First-principles data

Formula, Symmetry, System, Method, Remark, Result, measured
double perovskite LiLa2NbO6, -, +1% uniaxial strain along [001], PBEsol, -, mean electron mass 2.07 m_e, -
TaWMo2S8, Cm, -3.6% biaxial strain in the (100) plane, MS1, -, density of states within about 0.4 eV of the Fermi level 0.288 states/eV per atom, -
Zn4Sn3SiP8, C2, -, r2SCAN, -, volume 21.6 Å³/atom, -
ZrNbV4, Cm, -, PBEsol, -, volume 15.3 Å³/atom, -
Hf4ZnC3, P63/mmc, -, PBEsol, -, energy of formation -0.83 eV/atom, -
Be4ZnTe5, I-4m2, -, r2SCAN, -, energy of formation -0.47 eV/atom, -
C10H10AuN2S8, P-1, -, HISS+SOC, -, calculated band gap 0.37 eV, -
CsZn4As3, P4/mmm, -, TPSS, -, density of states within about 0.2 eV of the Fermi level 0.066 states/eV per atom, -
IrPt2PdSi4, Pm, -0.8% uniaxial strain along [001], PET-OMAD-S (machine-learned potential), -, volume 14.5 Å³/atom, -
C4H5N2O3P, P21/c, at 1 GPa, HSE06+D3(BJ), -, calculated smallest direct gap 3.866 eV, -
dimercury difluoride (HgF), I4/mmm, -, HSE06+D3, -, calculated smallest direct gap 3.670 eV; hole mass (harmonic mean over directions) 2.726 m_e, -
InBPSb, P3m1, -3.6% uniaxial strain along [1-100], r2SCAN, -, volume 21.4 Å³/atom, -
Ga4Al3As7, R3, at 2 GPa, HSE06, -, change in volume -2.555 %, -
Zn5HgS4Se2, P3m1, -, PBEsol, -, volume 21.3 Å³/atom, -
Ir8Pt, I4/mmm, -, HSE06, -, density of states within about 0.2 eV of the Fermi level 0.783 states/eV per atom, -
Sn3PtS7Te, R3m, +2% uniaxial strain along [0001], PBEsol, -, "hole mass (harmonic mean over directions) 0.808 m_e; energy relative to the unstrained cell 2.615 meV/atom; uniaxial stress, positive in tension 1.808 GPa", -
BaLaNiPO6, Cm, -, HSE06, -, calculated band gap 3.95 eV, -
Mn23C6, Fm-3m, at 1.5 GPa, SevenNet-l3i5 (machine-learned potential), -, longitudinal speed of sound in a polycrystal 6.877 km/s; transverse speed of sound in a polycrystal 3.275 km/s; elastic Debye temperature 514.5 K, -
YTaIr2Sb2, Pmn21, -, PET-MAD-S 1.6 (machine-learned potential), -, volume 21.6 Å³/atom, -
FePt6Ni, P4/mmm, +3% biaxial strain in the (001) plane, PBEsol, -, net moment 0.18 μB/atom, -
C6H8N2, P21/c, -, PET-MAD-S 1.6+D3(BJ) (machine-learned potential), -, lowest optical phonon at the zone centre (negative if imaginary) 71.45 cm⁻¹, -
CuCo2IO6, R3, -, r2SCAN, -, volume 10.8 Å³/atom, -
In2YAl2N5, I-4m2, -, PET-OMAD-S (machine-learned potential), -, elastic constant C44 40.75 GPa; Poisson's ratio (Hill average) 0.345; longitudinal speed of sound in a polycrystal 6.366 km/s; transverse speed of sound in a polycrystal 3.095 km/s; elastic Debye temperature 432.5 K, -
NaScSn2O6, R3, -, PBEsol, -, static permittivity 12.3, -
2H-aluminum monophosphide, -, -2.25% biaxial strain in the (0001) plane, PBEsol, -, static permittivity 10.5, "unstrained AlP (zincblende, F-43m): static permittivity 9.8"
In3Ga3Se4Te2, -, two-dimensional crystal, rSCAN, doubtful, electron affinity 4.14 eV, -
TlSnSbBr6, P312, -1.2% biaxial strain in the (0001) plane, DD-r²SCANH, -, calculated band gap 3.39 eV, -
CsAlSe2, C2/c, -, DD-r²SCANH, -, calculated smallest direct gap 4.822 eV, -
MgMn2SSe2, Imm2, on the lattice of MgZn2SSe2, HSE06, -, mean distance to the nearest neighbour 2.447 Å; mean distance from the Mn site to its 4 nearest neighbours 2.474 Å, -
MgMnSe2, P4/mmm, at 5 GPa, PBEsol, not the ground state, change in volume -7.262 %, -
RbFeF6, R-3m, on the lattice of RbRuF6, PBEsol, -, shear modulus (Hill average) 4.42 GPa; Young's modulus (Hill average) 11.52 GPa; elastic constant C11 16.80 GPa; elastic constant C12 7.10 GPa; elastic constant C13 4.48 GPa; elastic constant C33 21.79 GPa, -
TaRhNi2, P4/mmm, -, PBEsol, -, energy of formation -0.47 eV/atom, -